First-principles data

Zr3ZnIn2 (P4/mmm), (001) surface, ending in Zr over Zn and, on the other side, ending in In over Zr and In by r2SCAN meta-GGA -> mean surface energy γ 1.82 J m-2, half the trace of the mean surface stress tensor (tensile positive) 1.1 N/m
InNbRu2 (Fm-3m, #225), (111)-oriented surface, top layer half a plane of Ru, then Nb and, on the other side, top layer half a plane of Ru, then In by r2SCAN meta-GGA -> mean surface energy γ 2.76 J m-2, half the trace of the mean surface stress tensor (tensile positive) 2.3 N/m
Ru2Sn3 (P-4c2, #116), (102)-oriented surface, top layer half a plane of Sn, then Sn and Sn by r2SCAN meta-GGA -> mean surface energy γ 1.33 J m-2, half the trace of the mean surface stress tensor (tensile positive) 1.5 N/m
chalcopyrite zinc germanium phosphide, (101)-oriented surface, top layer half a plane of P, then Zn, P and Ge by r2SCAN meta-GGA -> mean surface energy γ 1.01 J m-2, depth of empty surface states below the conduction band minimum 0.89 eV, half the trace of the mean surface stress tensor (tensile positive) 2.5 N/m
Al2Ca3Zn9 (Immm, #71), (011)-oriented surface, top layer Zn, then Zn and CaZnAl and, on the other side, top layer Zn, then CaZnAl by r2SCAN meta-GGA -> mean surface energy γ 0.99 J m-2, half the trace of the mean surface stress tensor (tensile positive) -0.1 N/m
Ga9Pd2Yb3 (Immm, #71), (011)-oriented surface, top layer half a plane of Ga, then Ga and Yb and, on the other side, top layer half a plane of Ga, then YbGa by r2SCAN meta-GGA -> mean surface energy γ 1.17 J m-2, half the trace of the mean surface stress tensor (tensile positive) 0.7 N/m
Cu2Se2SnTe2Zn (C2, #5), (110)-oriented surface, top layer half a plane of Zn, then Se and, on the other side, top layer half a plane of Zn, then Te by r2SCAN+rVV10 -> mean surface energy γ 0.60 J m-2, half the trace of the mean surface stress tensor (tensile positive) -0.1 N/m
Pt2Si2Sm (P4/nmm, #129), (101)-oriented surface, top layer PtSi, then PtSi and PtSi and, on the other side, top layer 2 Sm, then PtSi by r2SCAN meta-GGA -> mean surface energy γ 1.53 J m-2, half the trace of the mean surface stress tensor (tensile positive) 1.3 N/m
B6Er2Re (Pbam, #55), (010)-oriented surface, top layer B, then ErB and, on the other side, top layer B, then B by r2SCAN meta-GGA -> mean surface energy γ 2.71 J m-2, half the trace of the mean surface stress tensor (tensile positive) 0.9 N/m
ordered Cd0.125Zn0.875Se (F-43m, #216), (210)-oriented surface, top layer Se (out of 3 Se), then Se and, on the other side, top layer 2 Se (out of 3 Se), then 4 Zn by r2SCAN meta-GGA -> mean surface energy γ 0.70 J m-2, position of filled surface states above the valence band edge 0.97 eV, half the trace of the mean surface stress tensor (tensile positive) 0.0 N/m
Cu2SSe3SiZn (Cm, #8), (110)-oriented surface, top layer half a plane of Zn, then Se by r2SCAN meta-GGA -> mean surface energy γ 0.50 J m-2, half the trace of the mean surface stress tensor (tensile positive) -0.1 N/m
Bi4Ca10O3 (I4/mmm, #139), (101)-oriented surface, top layer CaO, then Ca, CaO and Ca and, on the other side, top layer Ca, then Bi by r2SCAN+rVV10 -> mean surface energy γ 0.56 J m-2, half the trace of the mean surface stress tensor (tensile positive) 1.3 N/m